ScGa2AlO6 (Cm), neutral Ga vacancy (site 1 of 2), 30-atom cell, from the pure elements by DFT-LDA (remark: doubtful: it includes the strain energy of another functional's geometry) -> E_form 8.74 eV
MgGeCS (#25), neutral S_Ge, 32-atom supercell, referenced to the pure elements by GGA-PBE (remark: doubtful: it includes the strain energy of another functional's geometry) -> E_form 1.87 eV
MgCd2ZnO4 (magnesium cadmium zinc oxide) (#6), neutral O_i, 32-atom supercell, referenced to the pure elements by GGA-PBEsol -> E_form 1.01 eV
NaLiNb2O6 (sodium lithium niobium oxide) (#146), neutral Na_i, 40-atom supercell, referenced to the pure elements by MACE-MPA-0 (machine-learned potential) -> E_form -0.37 eV
Ge2STe (#8), neutral v_Ge (site 1 of 2), 36-atom supercell, referenced to the pure elements by GGA-PBE (remark: doubtful: it includes the strain energy of another functional's geometry) -> E_form 0.30 eV
GeSi5C5Sn (#156), neutral H_i, 36-atom supercell, referenced to the pure elements by GGA-PBEsol (remark: doubtful: the cells may differ in a second way, such as a distortion that only some of them made, so their differences needn't come from the stated change) -> E_form -0.38 eV
TaNbN2 (Amm2), neutral Ta vacancy, under +3% of biaxial strain in the (11-20) plane, 32-atom cell, from the pure elements by GGA-PBEsol (remark: doubtful: it includes the strain energy of another functional's geometry) -> E_form 2.63 eV
W2Se3Te (P3m1), neutral Se vacancy (site 1 of 3), 24-atom cell, from the pure elements by rev-vdW-DF2 -> E_form 3.36 eV